Simulation summary

* bare TiN(100), reaction RuCpEt(CO)2 → Ru(C5H5)(CO)2* + Et* (RuCpEt(CO)2 = dicarbonyl(cyclopentadienyl)(ethyl)ruthenium), 1.16 nm² cell: rev-vdW-DF2//r²SCAN+rVV10 (remark: r2SCAN+rVV10 missed its lab check on barriers; a structure isn't fully relaxed) barrier height measured from the adsorbed state 1.22 eV, ΔE‡ relative to the separated reactants -0.06 eV